Computed values

Calculations on the Li_Ga–S_N center in wurtzite GaN (space group P6₃mc, #186) (charge +1, spin 1, about Cs symmetry, nucleus: Ga with 4 N at 1.93 to 1.94 Å, 1.94 Å from the atom with the most spin, mean of 4 alike) with HSE06 yield an e²qQ/h for ⁶⁹Ga of 12.0 MHz, a quadrupolar asymmetry parameter η_Q of 0.54, an integrated spin magnetization in the atom's Voronoi volume of -0.007 electrons, a spin-up minus spin-down s occupation in the atom's PAW sphere of -0.006 electrons, a local p-channel spin population (PAW-sphere projection) of -0.011 electrons and a d-orbital spin population in the atom's PAW sphere of 0.009 electrons.
With DD-PBE0 on HSE06 geometries, we obtain for C on O's site in β-Ga2O3 (space group C2/m) (charge -1, spin 1/2, on the O site with 3 Ga at a mean 1.87 Å, about Cs symmetry, nucleus: Ga with 4 O at 1.84 to 1.85 Å, 3.36 Å from the atom with the most spin, mean of 2 alike) (remark: the sign means little, as η is near 1) an e²qQ/h for ⁶⁹Ga of -12.2 MHz.